DFT results

When SrZr2N3 (space group Immm) is calculated with DFT-r2SCAN, the formation energy is -1.6 eV/atom. We ran DFT-r2SCAN on MgAl6O10 (space group Cm) and found that its formation energy is -3.2 eV/atom. We ran DFT-r2SCAN on V2WRu (space group P4/mmm) and found that its formation energy is -0.3 eV/atom. We ran r2SCAN+rVV10 on YAgCuTe3 (space group P21/m) and found that its formation energy is -0.6 eV/atom. When Na3LiSe2 (space group P-4m2) is calculated with DFT-r2SCAN, the formation energy is -1.3 eV/atom. When Sc4HfZr3N8 (space group R-3m) is calculated with DFT-r2SCAN, the formation energy is -2.1 eV/atom. When Ti4Nb4Mo3 (space group C2/m) is calculated with DFT-r2SCAN, the formation energy is 0.0 eV/atom. When Rb2PtH2 (space group I4/mmm) is calculated with r2SCAN+rVV10, the formation energy is -0.3 eV/atom. When C24H26N4O6S2 (space group P-1) is calculated with r2SCAN+rVV10, the formation energy is -0.3 eV/atom. We ran DFT-r2SCAN on Nb2N3 (space group Pnma) and found that its formation energy is -1.1 eV/atom. When CsCdSbS3 (space group P21/m) is calculated with r2SCAN+rVV10, the formation energy is -0.8 eV/atom. When K3TlBe2F8 (space group P-3m1) is calculated with DFT-r2SCAN, the formation energy is -3.1 eV/atom. When Tl3SrMn2Cl9 (space group P-3m1) is calculated with r2SCAN+U+rVV10, the formation energy is -1.7 eV/atom. We ran DFT-r2SCAN on SrLaRh2Al4 (space group Amm2) and found that its formation energy is -0.8 eV/atom. We ran DFT-r2SCAN on Mg5CrS6 (space group C2/m) and found that its formation energy is -1.5 eV/atom. When NbCrSi (space group Pnma) is calculated with DFT-r2SCAN, the formation energy is -0.5 eV/atom. We ran r2SCAN+rVV10 on RbOsOCl4 (space group C2/m) and found that its formation energy is -1.3 eV/atom. When Sc10Sb3Te3 (space group P-62m) is calculated with DFT-r2SCAN, the formation energy is -1.0 eV/atom. We ran r2SCAN+rVV10 on Nd7S6Cl9 (space group P2/c) and found that its formation energy is -2.6 eV/atom. When C6H7ClN4O2 (space group C2/c) is calculated with r2SCAN+rVV10, the formation energy is -0.1 eV/atom. When BaCuAmO2(BO3) (space group P4bm) is calculated with DFT-r2SCAN, the formation energy is -2.6 eV/atom. We ran DFT-r2SCAN on CuAg3 (space group P4/nmm) and found that its formation energy is 0.0 eV/atom. When CsNa2TlCl6 (space group R3) is calculated with r2SCAN+rVV10, the formation energy is -1.7 eV/atom. We ran r2SCAN+U+rVV10 on InTiVI6 (space group C2) and found that its formation energy is -0.7 eV/atom.